DFT results

[ωB97M-V/C-PCM//B3LYP-D4] aqueous reaction of the OH⁻ ion with GeF3-NHGe(OH)3 (a model cluster for the oxidised surface of germanium nitride) that breaks the Ge–N bond, 3 added explicit waters, c(etchant) = 1 mol/L, along the associative path (remark: this method missed its lab check; the change with temperature is unreliable): log₁₀(k_TST/s⁻¹) per bond (80 °C, [etchant] = 1 M) = 6.2
[RPBE at r2SCAN's lattice] ordered Hf0.5Zr0.5O2 (Pc), Ta on the Hf site paired with N on the O site, polar orthorhombic phase, alternating Hf and Zr (001) planes, +2 charge state, 3-fold coordinated O site, C1 symmetry: d(N–O) at the defect = 1.555 Å